[DFT-PBEsol] monoclinic KNaYScTe4 (P2/m, no. 10): longitudinal wave velocity of the polycrystalline aggregate = 3.492 km/s, polycrystalline shear wave velocity = 1.999 km/s, θ_D from elastic constants = 209.3 K